Simulation summary

Within HSE06, an O-vacancy defect close to the Al2O3 (amorphous)/ZnO(11-20) heterointerface (layer: amorphous Al2O3, distance from interface 1: 2.1 Å, bonded atoms: 3 Al) (remark: one site in one model; one charge is only metastable; not converged with the cell's size; a charge may be bound only by the small cell; a lower structure may be missing; this method missed its lab check; includes rebonding) is found to have an ET,vert(+1→+2) − EV(ZnO) of 1.54 eV, a lattice relaxation energy following the vertical +1 → +2 transition of 2.97 eV and a configuration coordinate displacement ΔQ for the +2/+1 transition of 18.0 amu^½ Å.